The vacancy–vacancy complex (VAl–VO) in theta-Al₂O₃ (#12) (charge 0, spin 1/2, on the Al site with 4 O at a mean 1.77 Å and the O site with 3 Al at a mean 1.83 Å, about Cs symmetry, nucleus: Al with 6 O at 1.85 to 2.04 Å, 1.89 Å from the atom with the most spin, mean of 2 alike) was studied in DD-PBE0 on HSE06 geometries (remark: the isotropic part lacks core polarization), where its isotropic hyperfine parameter a for ²⁷Al equals -25.0 MHz and its ²⁷Al dipolar hyperfine coupling b (A_∥ = a_iso + 2b) equals 1.23 MHz. Within HSE06, a N-on-Al antisite defect (NAl) in w-AlN (charge +3, spin 1/2, about Cs symmetry, nucleus: Al with 4 N at 1.87 to 1.91 Å, 1.91 Å from the atom with the most spin) (remark: the isotropic part lacks core polarization) is found to have an isotropic hyperfine parameter a for ²⁷Al of -24.9 MHz and a ²⁷Al dipolar hyperfine coupling b (A_∥ = a_iso + 2b) of 1.48 MHz.